First-principles data

Task: estimate the r2SCAN meta-GGA result for AuHg2InTe4 (I-42m).
Answer: Hill shear modulus 15.07 GPa, E_VRH 40.60 GPa, c11 55.77 GPa, c12 38.34 GPa, c13 38.38 GPa and c33 55.38 GPa

Q: What does SCAN give for Al2AsSb (P3m1) (at 1 GPa)?
A: The calculated Eg is 0.72 eV.

Q: What does DFT (PBEsol) give for CuV2C (R3m)?
A: The lowest zone-centre optic mode frequency (negative when imaginary) is 121.5 cm^-1, the ab-plane electron-phonon resistivity at room temperature is 44.11 micro-ohm cm, the c-axis resistivity due to electron-phonon scattering at room temperature is 48.60 micro-ohm cm, the λep is 0.670 and the mean free path le of conduction electrons at room temperature is 2.112 nm.

Q: What does LDA (VWN)+SOC give for CsNa2H3 (Immm)?
A: The calculated Eg is 2.59 eV.

Q: What does PET-OMat-S (machine-learned potential) give for TaK3Te4 (I-43m)?
A: The K0 is 11 GPa.

Task: estimate the PET-OMat-S (machine-learned potential) result for Ti2N (P-31m) (remark: without LO-TO splitting).
Answer: highest-frequency Γ mode without LO–TO splitting 558 cm^-1

Task: estimate the OFR2 result for Rh2Sr2GeSi (P4mm) (remark: doubtful: it includes the strain energy of another functional's geometry).
Answer: formation energy -0.75 eV per atom

Task: estimate the HISS result for MgSr2Zn (Fm-3m).
Answer: density of states within about 0.2 eV of the Fermi energy 0.679 states/eV per atom, mean Fermi velocity ⟨vF⟩ 6.328 10⁵ m/s, Hill shear modulus 13.98 GPa, E_VRH 34.24 GPa, c11 33.57 GPa and c12 14.30 GPa